| Crystal | Case | Theory | Remark | E$_{bind}$ (> 0 if bound) relative to interstitial H 5.2 Å into amorphous Al$_2$O$_3$, E$_F$ at VBM (a-InGaZnO$_4$) [eV] | Binding energy relative to interstitial H 5.2 Å into amorphous Al$_2$O$_3$, bound positive, midgap Fermi level of amorphous InGaZnO$_4$ [eV] | Binding energy relative to interstitial H 5.2 Å into amorphous Al$_2$O$_3$, bound positive, Fermi level at the amorphous InGaZnO$_4$ conduction band edge [eV] |
|---|---|---|---|---|---|---|
| V_O with added H near the a-Al$_2$O$_3$/a-InGaZnO$_4$ interface | at a depth of 1.4 Å in amorphous Al$_2$O$_3$ from interface 2 | DFT (r2SCAN) | one site in one model; a nearby site is lower; a lower state of another sort isn't counted; a lower structure may be missing; the passivant doesn't stay bonded at the defect; includes a wider rearrangement of the stack; its depth differs with its charge; not checked against measurements | -0.22 | -0.22 | -0.22 |